Simulation summary

Task: estimate the r2SCAN+rVV10 result for a surface Ru atom (bonded to H and 12 Ru; 2.1 Å below the adsorbate-free surface's top heavy atom; one of 3 alike) beside intact adsorbed SiH2(NEt2)2 on H/Ru(0001) (1 ML, fcc hollow) (surface coverage 0.63 nm⁻²) (remark: at best metastable, as a reacted form is lower).
Answer: Ru-H bond distance 2.01 Å, shortest Ru-Ru bond distance 2.63 Å and longest Ru–Ru bond length 2.82 Å